According to r2SCAN+rVV10//rev-vdW-DF2, the dissociation step c-CH(SiCl₃)CHCHCHCH(ad) → c-C5H5(ad) + SiCl₃(ad) on the Si-terminated (011) facet of IrSi (axis convention b < a < c) (remark: the same calculation in rev-vdW-DF2 missed its lab check) has a reaction barrier measured from the adsorbed reactant of 2.00 eV and a transition-state energy referenced to the vapor-phase reactant of -0.22 eV.
At the optB88-vdW//rev-vdW-DF2 level, the reaction Ru(EtCp)(dmpd)* → Ru(dmpd)* + (EtCp)* on Ru(10-15) (dmpd: 2,4-dimethylpentadienyl) (remark: the same calculation in rev-vdW-DF2 missed its lab check; DFT didn't follow the whole path; an earlier saddle may be higher) shows a reaction barrier measured from the adsorbed reactant of 0.04 eV and a transition-state energy referenced to the vapor-phase reactant of -4.13 eV.
According to r2SCAN+rVV10//rev-vdW-DF2, cyclo[C(CHCH₃)CCHCHCH]* → cyclo[C(CHCH₃)CCCHCH]* + H* on the Si-terminated (111) surface of NiSi₂ (remark: the same calculation in rev-vdW-DF2 missed its lab check) has a reaction barrier measured from the adsorbed reactant of 1.55 eV.
At the rev-vdW-DF2 level, breakdown of CH₃C(CH)NC already adsorbed on Ni/Si-terminated NiSi(111) into CH₃CCH* and CN* (remark: this method missed its lab check; the surface itself rearranges) shows a reaction barrier measured from the adsorbed reactant of 0.81 eV.
According to RPBE//rev-vdW-DF2, the reaction RhCp(CO)2* → Rh(cyclo[CCHCHCHCH])(CO)2* + H* on Si-terminated MnP-type RhSi(011) (axes b < a < c) has a reaction barrier measured from the adsorbed reactant of 1.50 eV and a transition-state energy referenced to the vapor-phase reactant of 1.05 eV.
At the RPBE//rev-vdW-DF2 level, *AlClI → *AlCl + *I on the Al/Rh-terminated RhAl(110) facet (remark: a pose with a barely broken bond is lower; DFT didn't follow the whole path) shows a reaction barrier measured from the adsorbed reactant of 0.02 eV.
According to RPBE//rev-vdW-DF2, CH₂C(O)CC(C)O* → CH₂C(C)O* + CCO* on Mo(110) has a reaction barrier measured from the adsorbed reactant of 0.30 eV.
At the optB88-vdW//rev-vdW-DF2 level, the reaction MoOCl3* → MoOCl2* + Cl* on Si-terminated tetragonal MoSi2(112) (remark: the same calculation in rev-vdW-DF2 missed its lab check; it probably has a faster way to split) shows a reaction barrier measured from the adsorbed reactant of 0.01 eV and a transition-state energy referenced to the vapor-phase reactant of -3.07 eV.
According to RPBE//rev-vdW-DF2, CH₃CH(C)NC(CH₃)N* → CH₃C(N)N* + CH₃CHC* on Co(0001) has a reaction barrier measured from the adsorbed reactant of 1.08 eV.
At the RPBE//rev-vdW-DF2 level, CH₂C(O)O* → CH₂* + CO₂* on Ni(111) shows a reaction barrier measured from the adsorbed reactant of 0.58 eV.
According to optB88-vdW//rev-vdW-DF2, the dissociation of adsorbed Pt(CH₂CHCH₂) into adsorbed Pt(CH₂CHCH) and H on Pt(111) (remark: the same calculation in rev-vdW-DF2 missed its lab check; the barrier may be too low, as DFT didn't follow the whole path) has a reaction barrier measured from the adsorbed reactant of 0.78 eV.
According to r2SCAN+rVV10//rev-vdW-DF2, the reaction Ta((CH3)3CN)(N(CH3)2)3* → Ta((CH3)3CN)(CH3NCH2)(N(CH3)2)2* + H* on Al-terminated Al3Ta(110) precovered with 15.1 H per nm² (1.86 nm² cell) (remark: the same calculation in rev-vdW-DF2 missed its lab check on clean surfaces' barriers) has a reaction barrier measured from the adsorbed reactant of 1.75 eV and a transition-state energy referenced to the vapor-phase reactant of 0.54 eV.
According to RPBE//rev-vdW-DF2, the reaction CH3CH2OH* → CH2CH2OH* + H* on Ir(111) has a reaction barrier measured from the adsorbed reactant of 0.90 eV and a transition-state energy referenced to the vapor-phase reactant of 0.93 eV.
At the RPBE//rev-vdW-DF2 level, the dissociation of adsorbed Ta(NH₂)Br₃ to adsorbed TaBr₃ and NH₂ on N-terminated ε-TaN(101̄1) (remark: an earlier saddle may be higher; further bonds break past the saddle) shows a reaction barrier measured from the adsorbed reactant of 0.44 eV.
At the RPBE//rev-vdW-DF2 level, the elementary step RhCl(CO)₂* → Rh(CO)₂* + Cl* on H-covered Rh(111) with 6.0 preadsorbed H atoms per nm² (1.01 nm² cell) shows a reaction barrier measured from the adsorbed reactant of 0.22 eV, a transition-state energy referenced to the vapor-phase reactant of -1.46 eV and a coverage-induced shift of the transition-state energy from its clean-surface value, both relative to the gas phase of 0.27 eV.
At the RPBE//rev-vdW-DF2 level, the reaction AlH3(N(CH3)3)* → AlH2(N(CH3)3)* + H* on Al/Ni-terminated NiAl(110) precovered with 1.2 acac per nm² (1.64 nm² cell, acac: acetylacetonate) shows a reaction barrier measured from the adsorbed reactant of 0.19 eV and a transition-state energy referenced to the vapor-phase reactant of -0.72 eV.
According to RPBE//rev-vdW-DF2, breakdown of Ti(NH₂)Br already adsorbed on N/Ti-terminated TiN(100) into TiBr* and NH₂* (remark: the top lies below the separated reactants or products) has a reaction barrier measured from the adsorbed reactant of 1.65 eV.
At the r2SCAN+rVV10//rev-vdW-DF2 level, the dissociation of adsorbed Ti(CH₃)I₃ into adsorbed TiI₃ and CH₃ on the Al-terminated Al₃Ti(110) surface (remark: the same calculation in rev-vdW-DF2 missed its lab check; may include the slab's own magnetism) shows a reaction barrier measured from the adsorbed reactant of 0.35 eV.
At the optB88-vdW//rev-vdW-DF2 level, *AlH₂Br → *AlHBr + *H on the Al/Sc-terminated Al₃Sc(111) facet (remark: the same calculation in rev-vdW-DF2 missed its lab check) shows a reaction barrier measured from the adsorbed reactant of 0.04 eV and a transition-state energy referenced to the vapor-phase reactant of -1.71 eV.
At the RPBE//rev-vdW-DF2 level, the reaction Pt(Cp)* → Pt(cyclo[CCHCHCHCH])* + H* on Si-terminated PtSi(011) (axes b < a < c) (remark: the barrier may be too low, as DFT didn't follow the whole path) shows a reaction barrier measured from the adsorbed reactant of 0.82 eV.
At the optB88-vdW//rev-vdW-DF2 level, I loss from SiClI* to give SiCl* and I* on Si-terminated C49-TiSi₂(021) (a axis shortest, b axis longest) (remark: the same calculation in rev-vdW-DF2 missed its lab check; the saddle is mainly another motion than the bond's breaking) shows a reaction barrier measured from the adsorbed reactant of 0.25 eV.
According to rev-vdW-DF2, CH₃CH(CH₃)NCHCHNC(CH₂)CH₃(ads) → CH₃CH(CH₃)NCHCNC(CH₂)CH₃(ads) + H(ads) on Ni-terminated δ-Ni₂Si(100) (axes b < a < c) (remark: this method missed its lab check) has a reaction barrier measured from the adsorbed reactant of 0.87 eV and a transition-state energy referenced to the vapor-phase reactant of -2.20 eV.
At the rev-vdW-DF2 level, the reaction BN* → B* + N* on Si-terminated tetragonal WSi2(112) (remark: this method missed its lab check; the surface itself rearranges) shows a reaction barrier measured from the adsorbed reactant of 1.33 eV.
According to optB88-vdW//rev-vdW-DF2, the dissociation of adsorbed NH₂NH into adsorbed NH₂N and H on W(110) (remark: the same calculation in rev-vdW-DF2 missed its lab check) has a reaction barrier measured from the adsorbed reactant of 1.13 eV.